Simulation summary

Formula	Symmetry	Functional	Result
AuBa$_{2}$Sb$_{2}$	C2/m	r2SCAN+rVV10	plasma energy ħω_p 0.84 eV; Fermi-surface rms average of v$_{F}$ 4.28 ×10⁵ m/s; electrical resistivity times electron MFP 330 ×10⁻¹⁶ Ω m²; ω$_{p}$,min 0.40 eV; largest intraband plasma frequency 1.20 eV; ρ$_{0λ}$ along the best axis 178 ×10⁻¹⁶ Ω m²
Cu$_{2}$PtMg$_{6}$	Immm	r2SCAN	plasma energy ħω_p 4.80 eV; Fermi-surface rms average of v$_{F}$ 6.45 ×10⁵ m/s; electrical resistivity times electron MFP 15.0 ×10⁻¹⁶ Ω m²; ω$_{p}$,min 4.47 eV; largest intraband plasma frequency 5.06 eV; ρ$_{0λ}$ along the best axis 14.2 ×10⁻¹⁶ Ω m²
CaMgPt2Ga	I-4m2	r2SCAN	plasma energy ħω_p 5.51 eV; Fermi-surface rms average of v$_{F}$ 7.98 ×10⁵ m/s; electrical resistivity times electron MFP 13.5 ×10⁻¹⁶ Ω m²; ω$_{p}$,min 5.23 eV; largest intraband plasma frequency 6.03 eV; ρ$_{0λ}$ along the best axis 12.1 ×10⁻¹⁶ Ω m²
CaGa4Al	P6/mmm	r2SCAN	plasma energy ħω_p 7.57 eV; Fermi-surface rms average of v$_{F}$ 11.2 ×10⁵ m/s; electrical resistivity times electron MFP 10.2 ×10⁻¹⁶ Ω m²; ω$_{p}$,min 5.12 eV; largest intraband plasma frequency 8.54 eV; ρ$_{0λ}$ along the best axis 8.43 ×10⁻¹⁶ Ω m²
Rh$_{2}$Mg$_{3}$Sr$_{2}$	C2/m	r2SCAN	plasma energy ħω_p 3.75 eV; Fermi-surface rms average of v$_{F}$ 4.90 ×10⁵ m/s; electrical resistivity times electron MFP 18.3 ×10⁻¹⁶ Ω m²; ω$_{p}$,min 3.33 eV; largest intraband plasma frequency 3.96 eV; ρ$_{0λ}$ along the best axis 15.4 ×10⁻¹⁶ Ω m²
Ni$_{3}$La$_{3}$Sb$_{4}$	I-43d	r2SCAN	plasma energy ħω_p 1.32 eV; Fermi-surface rms average of v$_{F}$ 1.32 ×10⁵ m/s; electrical resistivity times electron MFP 43.7 ×10⁻¹⁶ Ω m²
RhNiMg$_{2}$	P4/mmm	r2SCAN	plasma energy ħω_p 5.31 eV; Fermi-surface rms average of v$_{F}$ 6.33 ×10⁵ m/s; electrical resistivity times electron MFP 12.6 ×10⁻¹⁶ Ω m²; ω$_{p}$,min 5.15 eV; largest intraband plasma frequency 5.39 eV; ρ$_{0λ}$ along the best axis 11.9 ×10⁻¹⁶ Ω m²
La2Ni2In	Pbam	r2SCAN	plasma energy ħω_p 2.77 eV; Fermi-surface rms average of v$_{F}$ 3.31 ×10⁵ m/s; electrical resistivity times electron MFP 22.5 ×10⁻¹⁶ Ω m²; ω$_{p}$,min 2.11 eV; largest intraband plasma frequency 3.54 eV; ρ$_{0λ}$ along the best axis 14.9 ×10⁻¹⁶ Ω m²